Calculated properties

Al6As5Sb (Pmm2), neutral Al-on-Sb antisite, 72-atom cell by r2SCAN+D3(BJ) (remark: doubtful: the moment doesn't fit the electron count, so bands are partly filled on this k-mesh) -> net μ_spin per cell 1 μB, maximum site-projected spin moment 0.180 μB
ZnHg2Cd3Se6 (#6), Sb(Se) defect (site 5 of 6), sublattice concentration 1/12 by PBEsol+D3 (remark: doubtful: the moment doesn't fit the electron count, so bands are partly filled on this k-mesh) -> net μ_spin per cell 0.579 μB, maximum site-projected spin moment 0.223 μB
ZrNi3S3 (R-3), Pd substituting for Ni, 1 in 12 by HSE06 (remark: doubtful: the cells may be in different spin or electronic states, so their differences needn't come from the stated change) -> net μ_spin per cell 8 μB, maximum site-projected spin moment 0.909 μB
chalcopyrite CdGeP2 (I-42d), Ni substituting for Ge, 1 in 8 by r2SCAN+rVV10 -> net μ_spin per cell 2 μB, maximum site-projected spin moment 0.830 μB
alpha-V2Cu3O8, Ir(V) defect, sublattice concentration 1/4 by optPBE-vdW (remark: doubtful: the moment doesn't fit the electron count, so bands are partly filled on this k-mesh) -> net μ_spin per cell 1.625 μB, maximum site-projected spin moment 0.509 μB
HFeO2 (#1), O(i)⁰ defect, calculated in a cell of 32 atoms by optB88-vdW -> net μ_spin per cell 0.000 μB, maximum site-projected spin moment 3.654 μB
Al5GaP2As4 (#156), Al(P)⁰ defect (next to 4 Al), calculated in a cell of 48 atoms by r2SCAN (remark: doubtful) -> net μ_spin per cell 0.222 μB, maximum site-projected spin moment 0.038 μB
GaPSe4 (#112), Sn(Ga) defect, sublattice concentration 1/4 by rVV10 -> net μ_spin per cell 0.920 μB, maximum site-projected spin moment 0.116 μB
Ba3MgFe2O9 (P-3m1), Mn substituting for Fe, 1 in 6 by r2SCAN -> net μ_spin per cell 1 μB, maximum site-projected spin moment 2.453 μB
Zn5MgS5Se (#156), Bi(Se) defect, sublattice concentration 1/4 by MS1 (remark: doubtful: the moment doesn't fit the electron count, so bands are partly filled on this k-mesh) -> net μ_spin per cell 0.556 μB, maximum site-projected spin moment 0.158 μB
chalcopyrite-type CuPN2, Ru(Cu) defect, sublattice concentration 1/8 by optPBE-vdW -> net μ_spin per cell 2.999 μB, maximum site-projected spin moment 1.918 μB
zinc-blende GaP (F-43m), Se substituting for Ga, 3.7% Se by r2SCAN (remark: doubtful) -> net μ_spin per cell 0.491 μB, maximum site-projected spin moment 0.098 μB
ZrTi2CrN4 (#123), Sn(Zr) defect, sublattice concentration 1/4 by r2SCAN (remark: doubtful) -> net μ_spin per cell 10.72 μB
UCaLiF8 (#82), O(F) defect (3-fold site), doped with 6.25% oxygen by SOGGA -> net μ_spin per cell 0.999 μB, maximum site-projected spin moment 0.986 μB
ReCl3 (#166), S(Cl) defect (site 3 of 3), sublattice concentration 1/18 by HSE06 -> net μ_spin per cell 1 μB
ZnTe (P6422), Cr substituting for Zn, 1 in 12 by PBEsol -> net μ_spin per cell 4 μB, maximum site-projected spin moment 3.665 μB
NaCsPH (#156), Ge(P) defect, doped with 11.1% germanium by PBEsol+D3 -> net μ_spin per cell 1 μB, maximum site-projected spin moment 0.136 μB
scheelite VScO4, La(V) defect, sublattice concentration 1/8 by TASK -> net μ_spin per cell 2 μB, maximum site-projected spin moment 0.283 μB
NiMg2O4 (#74), Co(Ni) defect, sublattice concentration 1/8 by r2SCAN+rVV10 -> net μ_spin per cell 3 μB, maximum site-projected spin moment 2.231 μB
CoPO4 (#62), As(P) defect, doped with 12.5% arsenic by AM05+U (remark: not the ground state) -> net μ_spin per cell 32.01 μB, maximum site-projected spin moment 3.221 μB
Co3N (P6322), As substituting for N, 1 in 6 by HSEsol -> net μ_spin per cell 35.99 μB, maximum site-projected spin moment 2.153 μB
V2Mg3O8 (#64), Ti(V) defect, sublattice concentration 1/4 by r2SCAN+rVV10 -> net μ_spin per cell 1 μB, maximum site-projected spin moment 0.315 μB
AlIn2ScO6 (#12), As(O) defect (3-fold site), sublattice concentration 1/24 by TM -> net μ_spin per cell 1 μB, maximum site-projected spin moment 0.283 μB
AuKCl2 (#194), Te(Cl) defect, sublattice concentration 1/16 by PBEsol+SOC -> net μ_spin per cell 1 μB, maximum site-projected spin moment 0.363 μB, magnitude of the largest atomic orbital magnetic moment 0.338 μB
Sr2TeBr2 (#164), Se(Br) defect, sublattice concentration 1/12 by LDA -> net μ_spin per cell 0.999 μB, maximum site-projected spin moment 0.248 μB
LT-PtTiGe, Ni(Ti) defect, sublattice concentration 1/8 by rev-vdW-DF2 (remark: doubtful: the moment doesn't fit the electron count, so bands are partly filled on this k-mesh) -> net μ_spin per cell 1.552 μB, maximum site-projected spin moment 0.782 μB
Bi2SrO6 (#162), Ru(Bi) defect, doped with 12.5% ruthenium by PBEsol -> net μ_spin per cell 3 μB, maximum site-projected spin moment 1.409 μB
6H-ZnS (#186), Zr(Zn) defect (site 3 of 3), sublattice concentration 1/18 by RS-DDH (remark: doubtful) -> net μ_spin per cell 2 μB, maximum site-projected spin moment 1.174 μB
CdZn5SSe5 (P3m1), Ga substituting for Zn (site 1 of 5), 1 in 15 by LDA (remark: doubtful: the moment doesn't fit the electron count, so bands are partly filled on this k-mesh) -> net μ_spin per cell 0.875 μB, maximum site-projected spin moment 0.267 μB
Ru9Ir5 (P3m1), Co substituting for Ru (site 4 of 9), 11.1% Co by PBEsol (remark: doubtful) -> net μ_spin per cell 1.429 μB
RuSeTe (#198), Ru(Te)⁰ defect, calculated in a cell of 24 atoms by r2SCAN+rVV10 -> net μ_spin per cell 2 μB, maximum site-projected spin moment 1.237 μB
CoPtO2 delafossite, Nb(Co) defect, sublattice concentration 1/7 by LDA (remark: doubtful: the smearing may have much effect on the result) -> net μ_spin per cell 0.000 μB, maximum site-projected spin moment 0.000 μB